[ωB97X-D3(BJ)] gaseous i-C3F7I⁻, doublet, anion of: heptafluoro-2-iodopropane: ZPE correction = 1.004 eV
[ωB97X-D3(BJ)] gaseous HfF(NMe2), name: (dimethylamido)fluorohafnium: ZPE correction = 2.278 eV
[ωB97X-D3(BJ)] gaseous CH3CO, name: acetyl radical: ZPE correction = 1.185 eV, min. harmonic vib. freq. = 98 cm^-1, highest normal-mode frequency (harmonic) = 3164 cm^-1
[ωB97X-D3(BJ)] gaseous BMe3(PH3)⁺, doublet, cation of: trimethyl(phosphine)boron: ZPE correction = 3.830 eV
[ωB97X-D3(BJ)] gaseous MoCl3(NMe2)⁻, quartet, anion of: trichloro(dimethylamido)molybdenum: ZPE correction = 2.323 eV
[ωB97X-D3(BJ)] gaseous AlH3(SMe2)⁺, doublet, cation of: (dimethyl sulfide)trihydridoaluminium: ZPE correction = 2.617 eV
[ωB97X-D3(BJ)] gaseous LaI2(OH), name: hydroxodiiodolanthanum: ZPE correction = 0.363 eV, min. harmonic vib. freq. = 22 cm^-1, highest normal-mode frequency (harmonic) = 3965 cm^-1
[ωB97X-D3(BJ)] gaseous Ti(NHMe)(OMe)3, name: trimethoxo(methylamido)titanium: ZPE correction = 4.881 eV
[ωB97X-D3(BJ)] gaseous ZrEtCl3⁻, doublet, anion of: trichloro(ethyl)zirconium: ZPE correction = 1.804 eV
[ωB97X-D3(BJ)] gaseous MoCpH(CO)2⁺, doublet, cation of: dicarbonyl(cyclopentadienyl)hydridomolybdenum: ZPE correction = 2.986 eV
[ωB97X-D3(BJ)] gaseous SiClBr3⁻, doublet, anion of: tribromochlorosilane: ZPE correction = 0.120 eV, min. harmonic vib. freq. = 62 cm^-1, highest normal-mode frequency (harmonic) = 492 cm^-1
[ωB97X-D3(BJ)] gaseous Ti(NH2)3(NMe2), name: triamido(dimethylamido)titanium: ZPE correction = 4.257 eV